formula & symmetry & theory & speed of sound (longitudinal, polycrystalline) [km/s] & transverse sound velocity v$_t$ of the polycrystalline aggregate [km/s] & θ$_D$ from the mean sound velocity [K] \\
\hline
half-Heusler LiMgBi & F-43m & PET-OMat-S (machine-learned potential) & 3.250 & 1.839 & 203.8 \\